DFT results

Task: estimate the r2SCAN meta-GGA result for tetragonal Pd$_2$AgSb (P4/mmm).
Answer: density of states within about 0.2 eV of the Fermi level 0.343 states/eV per atom and mean Fermi velocity 7.402 10⁵ m/s

Task: estimate the r2SCAN meta-GGA result for L10 TiIr (-2.4% uniaxial strain along [001]).
Answer: density of states within about 0.2 eV of the Fermi level 0.897 states/eV per atom, mean Fermi velocity 4.345 10⁵ m/s and uniaxial stress, positive in tension -5.464 GPa

Q: What does BEEF-vdW give for tetragonal TaNi$_6$Cd (P4/mmm)?
A: The density of states within about 0.2 eV of the Fermi level is 0.887 states/eV per atom.

Q: What does DFT (PBEsol) give for hexagonal La$_6$CoSn$_2$ (P$\bar{6}$2m) (+1.5% biaxial strain in the (0001) plane)?
A: The density of states within about 0.2 eV of the Fermi level is 1.270 states/eV per atom, the energy relative to the unstrained cell is 2.154 meV/atom and the mean in-plane stress, positive in tension is 0.727 GPa.

Task: estimate the r2SCAN meta-GGA result for orthorhombic LiCuAg$_3$Zn$_4$ (Imm2).
Answer: density of states within about 0.2 eV of the Fermi level 0.256 states/eV per atom

Q: What does DFT-LDA give for rhombohedral Zn$_3$N$_2$ (zinc nitride) (R$\bar{3}$c)?
A: The density of states within about 0.2 eV of the Fermi level is 0.040 states/eV per atom.

Task: estimate the HSE06 hybrid DFT result for HfTaS₂Se₂ (No. 164).
Answer: density of states within about 0.2 eV of the Fermi level 0.353 states/eV per atom

Task: estimate the r2SCAN meta-GGA result for rhombohedral Ta$_5$Cr$_2$ (R$\bar{3}$m).
Answer: density of states within about 0.2 eV of the Fermi level 1.010 states/eV per atom